ilmenite-type ZnSnO3, face: (0 1 2) by a search for surface states (r²SCAN) -> calculated electronic gap of the surface 1.94 eV